Crystal, Symmetry, Case, Functional, Mean outward NN displacement Δr around the defect [Å], Largest displacement of a host atom [Å]
trigonal Co₂NiSi₆, "P3̄m1, no. 164", "Vac(Co)⁰ defect, 36-atom supercell", DFT-PBEsol, -0.057, 0.167
trigonal GaIn₅P₆, "P3m1, no. 156", "Vac(In)⁰ defect (site 3 of 5), 36-atom supercell", DFT-PBEsol, -0.277, 0.307